[HSE06] tetragonal Nb4TiC4 in #87, neutral missing Ti atom (V_Ti), 36-atom host supercell, chemical potentials taken from the elemental phases (remark: doubtful: it includes the strain energy of another functional's geometry): formation energy = 3.96 eV
[vdW-DF3-opt2] trigonal BiInAu3 in #156: density of states within about 0.4 eV of the Fermi energy = 0.363 states/eV per atom
[r²SCAN+D3(BJ)] hexagonal ordered InSe0.75S0.25 in #186, Bi incorporated on the Se sublattice (Bi_Se) (site 3 of 3), 1 out of 18: substitution energy E_sub = 2.43 eV
[PBEsol] Sc3Pt7Si4 in P-1, neutral Si-on-Pt antisite (next to 4 Si), 28-atom cell: density of states within about 0.4 eV of the Fermi energy = 0.453 states/eV per atom
[SOGGA] orthorhombic Ga5Co2La in #71: density of states within about 0.4 eV of the Fermi energy = 0.549 states/eV per atom
[r²SCAN+D3(BJ)] tetragonal Cu2Ca3O4Br2 in #139, nanosheet, 1-layer slab: calculated band gap = 0.00 eV
[PET-OMat-S (machine-learned potential)] monoclinic ordered LiHf0.5Zr1.5N3 in #8: arithmetic mean of the Voigt and Reuss shear moduli = 68.55 GPa, polycrystalline Young's modulus (Hill) = 174.6 GPa, ω_max(Γ) of the simulation cell = 664.8 cm⁻¹, alloy formation enthalpy from the P-3m1 parent compounds LiHf2N3 and LiZr2N3 = 0.959 meV per atom, isotropic Poisson ratio (VRH) = 0.274, longitudinal acoustic velocity (polycrystalline average) = 5.857 km s⁻¹
[LDA] cubic PtCoSi in #216: density of states within about 0.4 eV of the Fermi energy = 0.597 states/eV per atom
[r²SCAN+SOC] hR24-WB3 in R-3m, (10-10) surface, 7.5 Å film: work function = 5.52 eV
[PET-OMat-S (machine-learned potential)] Ag5Al3 in C2/m, (100) surface, 13.9 Å film: surface energy σ = 0.69 J/m2
[PBEsol] (1 1 0) monoclinic V2Ba2O7 surface in #12, 12.3-Å-thick slab: CBM depth below vacuum = 2.39 eV
[PBEsol+DMFT] MoRh4 in I4/mmm: long-time d-shell moment in the paramagnet (maximum over sites) = 0.160 μB, largest unscreened (instantaneous) d-shell local moment = 1.770 μB, quasiparticle mass enhancement factor m*/mb = 1.205
[r2SCAN] CdZn3S2Se2 in Cm, (010) surface, 5.9 Å film: valence band maximum below the vacuum level = 6.05 eV
[MS1] (0 0 1) triclinic VZnO3 surface in #2, 19.9-Å-thick slab: maximum local spin moment = 1.007 μB
[LDA] Al2Ga2Mn3, (100) thin film, approximately 8 Å thick, indexed in the ordered unit cell, with Sn on the outermost Al sites: work function = 4.73 eV
[PBEsol] hexagonal SnFe3Hf2 in #194: density of states within about 0.4 eV of the Fermi energy = 0.673 states/eV per atom, spin polarization near the Fermi level = -9.58 %, arithmetic mean of the Voigt and Reuss shear moduli = 85.41 GPa, polycrystalline Young's modulus (Hill) = 220.0 GPa, C11 = 320.4 GPa, C12 = 91.07 GPa